Calculated properties

At the PBEsol level, the band of the symmetric Mo-O stretch of O bonded to Mo (one mode per cell) at the reacting site before the step O-MoO2Cl* + H2O → O-MoO2(OH)* + HCl (earlier: MoO2Cl2 binds at O-H and loses Cl as HCl) on amorphous InGaZnO<sub>4</sub> with 6.9 OH/nm² (cell covering 1.2 square nanometres) (remark: one small patch, and a learned potential made the glass) shows a mean bond length ⟨r⟩ of the stretching bonds of 1.704 Å.

According to harmonic transition-state theory on RPBE//rev-vdW-DF2, N<sub>2</sub>H<sub>4</sub>* → 2 NH<sub>2</sub>* on F-precovered Mo(321) (10.8 F/nm²) (1.11 nm² of surface per periodic cell) has a log₁₀(k_−1/s⁻¹), reverse step, per site with θ = 1 for each reacting adsorbate, T = 300 °C of -8.2.

According to ωB97X-D3(BJ), gaseous Pd(OH)(Me-amd)⁺ (doublet, cation of: (N,N'-dimethylacetamidinato)(hydroxo)palladium) has a Pd–O distance of 1.867 Å, a minimum Pd–N distance between central atom and ligand of 1.970 Å, a max. central atom-ligand distance d(Pd-N) of 2.064 Å, a N–Pd–N angle of 64 degrees, a smallest N–Pd–O valence angle of 109 degrees and a ∠(N–Pd–O)_max of 172 degrees.

According to PBEsol, the band of the rock of CH3 bonded to In (the 3rd highest in wavenumber of 3 such; 2 modes per cell) at the reacting site after the step InMe3 → InMe2* + Me* on clean (111) surface of rhodium (cell covering 1.0 square nanometres) (remark: not checked against measurements; the product may have lower forms) has an IR intensity per cell with the field normal to the surface of 1.1 km/mol.

At the r2SCAN level, Zr on the Co site at the CSL interface between Si-terminated CoSi<sub>2</sub>(111) and Ta-terminated TaN(0001) in the WC structure (substitutional at the most loosely packed Co site, 0.86 nm² per solute, 7:12 supercell matching, rotation 10.9°, in-plane strain in TaN of -2.2% and -2.2%) (remark: not checked against measurements; an idealized interface, with no sites tried inside the TaN) shows a segregation energy from its most stable form, off the lattice sites beside an empty Co site, in bulk CoSi2 (negative if bound) of -1.81 eV.

According to r²SCAN+rVV10 with HSE06 band edges, a vanadium-on-Mg substitution in ordered Mg<sub>0.75</sub>Cd<sub>0.25</sub>Te in #215 (atomically ordered alloy) (remark: this method missed its lab check) has a maximum stable charge state of 1 e and a lowest stable charge state of 0.00 e.

According to CCSD(T)//ωB97X-D3(BJ), the abstraction reaction ZrF<sub>4</sub> + SiCl<sub>3</sub> → ZrF<sub>3</sub> + SiCl<sub>3</sub>F in the gas phase (remark: the same calculation in ωB97M-V missed its lab check on activation energies; its basis overbinds saddles with such heavy atoms, so the barrier is probably too low) has a ΔH‡ (298 K, doublet path, vs. separated reactants) of 21.1 kJ mol⁻¹.

According to r2SCAN, an O atom (bonded to 3 Ga; 2.48 Å from the defect) at an O vacancy holding two H (charge 0; as two H on metals; the missing O was bonded to 1 In and 2 Ga; nearest metals Ga at 2.0 Å, In at 2.0 Å, Ga at 2.4 Å, Ga at 3.0 Å and Ga at 3.2 Å) in a-InGaO (In:Ga = 1:5) (remark: such values missed their lab check; a learned potential made the glass) has a NQCC C_Q for ¹⁷O of 4.17 MHz and an asymmetry parameter of the nuclear quadrupole interaction of 0.20.

At the HSE06 level, a Si atom (bonded to 3 C at 1.87 to 1.93 Å and 1 Si at 2.51 Å; 1.9 Å from the defect's centre; 5.4 Å into the 4H-SiC from the interface) at a C vacancy (charge -2; 5.6 Å into the 4H-SiC from the interface) in a stack of SiO<sub>2</sub> on a 4H-SiC(1-100) substrate (remark: one small model of the interface) shows a silicon partial atomic charge (IAO scheme, ground state) of 0.55 e.

At the harmonic transition-state theory on RPBE//rev-vdW-DF2 level, the reaction Al(N(CH3)2)3* → Al(N(CH3)2)2* + N(CH3)2* on Al/Ni-terminated NiAl(110) precovered with 1.2 iPr-dad per nm² (1.64 nm² cell, iPr-dad: 1,4-diisopropyl-1,4-diazabutadiene) (remark: any barrier to entering the layer is left out; may be too fast, as any rise to the separated fragments isn't counted) shows a base-10 logarithm of the reaction probability per incident gas molecule at 300 °C, if not blocked by the layer of -24.8.

At the HSE06 level, a vanadium-on-Y substitution in cubic Y<sub>2</sub>O<sub>3</sub> (charge -1, spin 3/2, on the Y site with 6 O at a mean 2.28 Å, about S6 symmetry, nucleus: Y with 6 O at 2.23 to 2.33 Å, 3.45 Å from the atom with the most spin, mean of 6 alike) (remark: hardly checked against measurements for such a metal; the isotropic part lacks core polarization) shows a ⁸⁹Y isotropic hyperfine coupling constant of -0.74 MHz and an Y-89 axial HFCC b (A∥ = a<sub>iso</sub> + 2b) of -0.09 MHz.

At the PBEsol level, the band of the O-H stretch of weakly hydrogen-bonded OH bonded to three La (the lower in wavenumber of 2 such; one mode per cell) at the reacting site before the step O-H* + HfCl4 → O-HfCl3* + HCl on hydroxylated h-La<sub>2</sub>O<sub>3</sub>(0001) slab carrying 10.0 OH groups per nm² (cell covering 1.2 square nanometres) (remark: not checked against measurements; one of several forms of this termination; rough, from few k-points) shows an in-plane IR intensity per cell (x + y) of 60 km/mol.